DFT results

| Formula | Symmetry | System | Method | Result |
|---|---|---|---|---|
| BaYZn2Ge2 | P63/mmc | neutral Ba-on-Y antisite, 36-atom cell | r2SCAN+SOC | density of states within about 0.4 eV of the Fermi level 0.473 states/eV per atom |
| B2Mn2Zr | I4/mmm | neutral Zr vacancy (V_{Zr}), 25-atom supercell | HSE | density of states within about 0.4 eV of the Fermi level 0.401 states/eV per atom; spin polarisation near the Fermi level -13.98 %; net spin moment of the cell 29.64 μB; largest spin moment on one atom 3.209 μB |
| Co6Cu5Ni | Pm | - | LDA | density of states within about 0.4 eV of the Fermi level 1.109 states/eV per atom; spin polarisation near the Fermi level -64.17 %; largest spin moment on one atom 1.611 μB |
| GeLaNNi2 | C2/c | neutral N vacancy (V_{N}), 30-atom supercell | GAM | density of states within about 0.4 eV of the Fermi level 0.637 states/eV per atom |
| Au2Bi2InSb | Cm | - | HSE | density of states within about 0.4 eV of the Fermi level 0.347 states/eV per atom |
| B2Ca3PdPt6 | C2/m | neutral Ca vacancy (V_{Ca}) (20-fold site), 36-atom supercell | r²SCAN | density of states within about 0.4 eV of the Fermi level 0.314 states/eV per atom |
| AlCoSi | F-43m | Cu substituting for Co (Cu_{Co}), 1 out of 8 | SOGGA | density of states within about 0.4 eV of the Fermi level 0.579 states/eV per atom |
| Al5CaRh | P4/mmm | - | SOGGA11 | density of states within about 0.4 eV of the Fermi level 0.362 states/eV per atom |